DFT results

With r2SCAN meta-GGA, we obtain for Sr2Cu3AgAs4 (P-4m2) a unscreened plasma energy of free electrons of 4.25 eV, a least unscreened plasma energy over polarisations of 2.41 eV, a lowest plasmon of 14.31 eV, a sunlight absorbed by an opaque piece of 50 %, a daylight through a 10 nm film of 50 % and a width of hyperbolic range of 0.33 eV.

With r2SCAN meta-GGA, we obtain for Rh6PdPt (P4/mmm) a unscreened plasma energy of free electrons of 7.69 eV, a least unscreened plasma energy over polarisations of 7.40 eV, a lowest plasmon of 8.68 eV, a plasmonic quality −ε1/ε2 at 633 nm of 1.1, a sunlight absorbed by an opaque piece of 16 % and a daylight through a 10 nm film of 12 %.